Calculated properties

formula	system	method	remark	result
gaseous HfF(NMe2)3	name: tris(dimethylamido)fluorohafnium	binary-encounter-Bethe (BEB) theory on G0W0 levels//ωB97X-D3(BJ)	not checked against measurements	maximum total electron ionization cross section σ_max 31.6 Å²; electron energy at the ionization cross section maximum 76 eV
gaseous Br2	name: bromine	binary-encounter-Bethe (BEB) theory on G0W0 levels//ωB97X-D3(BJ)	this method missed its lab check	maximum total electron ionization cross section σ_max 8.47 Å²
gaseous MgCl(OSiMe3)	name: chloro(trimethylsiloxo)magnesium	binary-encounter-Bethe (BEB) theory on G0W0 levels//ωB97X-D3(BJ)	this method missed its lab check	maximum total electron ionization cross section σ_max 20.7 Å²
gaseous CoF2Cl	name: chlorodifluorocobalt	binary-encounter-Bethe (BEB) theory on G0W0 levels//ωB97X-D3(BJ)	not checked against measurements	maximum total electron ionization cross section σ_max 8.38 Å²; electron energy at the ionization cross section maximum 104 eV
gaseous ZrHCl	name: chlorohydridozirconium	binary-encounter-Bethe (BEB) theory on G0W0 levels//ωB97X-D3(BJ)	not checked against measurements	maximum total electron ionization cross section σ_max 10.1 Å²; electron energy at the ionization cross section maximum 59 eV
gaseous InMe(NMe2)2	name: bis(dimethylamido)(methyl)indium	binary-encounter-Bethe (BEB) theory on Hartree-Fock orbitals with an ωB97M-V threshold	this method missed its lab check	maximum total electron ionization cross section σ_max 22.8 Å²
gaseous Zn(SH)	name: (sulfanyl)zinc	binary-encounter-Bethe (BEB) theory on Hartree-Fock orbitals with an ωB97M-V threshold	this method missed its lab check	maximum total electron ionization cross section σ_max 7.45 Å²
gaseous Ge(SH)4	name: tetrakis(sulfanyl)germane	binary-encounter-Bethe (BEB) theory on G0W0 levels//ωB97X-D3(BJ)	this method missed its lab check	maximum total electron ionization cross section σ_max 20.4 Å²
gaseous BHF2	name: difluoroborane	binary-encounter-Bethe (BEB) theory on G0W0 levels//ωB97X-D3(BJ)	this method missed its lab check	maximum total electron ionization cross section σ_max 4.13 Å²
gaseous MoO2Cl2(py)	name: dichlorodioxo(pyridine)molybdenum	binary-encounter-Bethe (BEB) theory on G0W0 levels//ωB97X-D3(BJ)	not checked against measurements	maximum total electron ionization cross section σ_max 27.1 Å²; electron energy at the ionization cross section maximum 78 eV
gaseous RhH2Cl	name: chlorodihydridorhodium	binary-encounter-Bethe (BEB) theory on G0W0 levels//ωB97X-D3(BJ)	not checked against measurements; a species has a lower, rearranged form	maximum total electron ionization cross section σ_max 10.9 Å²; electron energy at the ionization cross section maximum 72 eV
gaseous PCl2(NEt2)	name: dichloro(diethylamino)phosphine	binary-encounter-Bethe (BEB) theory on G0W0 levels//ωB97X-D3(BJ)	this method missed its lab check	maximum total electron ionization cross section σ_max 24.2 Å²
gaseous Ni(allyl)(hfac)	name: (allyl)(hexafluoroacetylacetonato)nickel	binary-encounter-Bethe (BEB) theory on Hartree-Fock orbitals with an ωB97M-V threshold	not checked against measurements; its ionization threshold is unsure	maximum total electron ionization cross section σ_max 24.0 Å²; electron energy at the ionization cross section maximum 108 eV
gaseous ZnCl(acac)	name: (acetylacetonato)chlorozinc	binary-encounter-Bethe (BEB) theory on Hartree-Fock orbitals with an ωB97M-V threshold	this method missed its lab check	maximum total electron ionization cross section σ_max 18.4 Å²
gaseous Si(CF3)2	name: bis(trifluoromethyl)silicon	binary-encounter-Bethe (BEB) theory on G0W0 levels//ωB97X-D3(BJ)	this method missed its lab check	maximum total electron ionization cross section σ_max 12.8 Å²
gaseous GaH(AsH3)	name: (arsine)hydridogallium	binary-encounter-Bethe (BEB) theory on Hartree-Fock orbitals with an ωB97M-V threshold	this method missed its lab check	maximum total electron ionization cross section σ_max 9.51 Å²
gaseous nPrNH2	name: propylamine	binary-encounter-Bethe (BEB) theory on G0W0 levels//ωB97X-D3(BJ)	this method missed its lab check	maximum total electron ionization cross section σ_max 11.7 Å²
gaseous LaCp2Br	name: bromobis(cyclopentadienyl)lanthanum	binary-encounter-Bethe (BEB) theory on G0W0 levels//ωB97X-D3(BJ)	not checked against measurements	maximum total electron ionization cross section σ_max 34.3 Å²; electron energy at the ionization cross section maximum 68 eV
gaseous GaMe3(OH2)	name: aquatrimethylgallium	binary-encounter-Bethe (BEB) theory on G0W0 levels//ωB97X-D3(BJ)	this method missed its lab check	maximum total electron ionization cross section σ_max 16.0 Å²
gaseous B(OH2)	name: aquaboron	binary-encounter-Bethe (BEB) theory on G0W0 levels//ωB97X-D3(BJ)	this method missed its lab check	maximum total electron ionization cross section σ_max 5.55 Å²
gaseous AlH2I	name: dihydridoiodoaluminium	binary-encounter-Bethe (BEB) theory on G0W0 levels//ωB97X-D3(BJ)	this method missed its lab check	maximum total electron ionization cross section σ_max 9.69 Å²
gaseous GeH2Me	name: dihydrido(methyl)germanium	binary-encounter-Bethe (BEB) theory on Hartree-Fock orbitals with an ωB97M-V threshold	this method missed its lab check	maximum total electron ionization cross section σ_max 7.53 Å²
gaseous SnCl3(NHMe)	name: trichloro(methylamido)tin	binary-encounter-Bethe (BEB) theory on Hartree-Fock orbitals with an ωB97M-V threshold	this method missed its lab check	maximum total electron ionization cross section σ_max 16.9 Å²
gaseous SiMe2F	name: fluorodimethylsilicon	binary-encounter-Bethe (BEB) theory on Hartree-Fock orbitals with an ωB97M-V threshold	this method missed its lab check	maximum total electron ionization cross section σ_max 9.60 Å²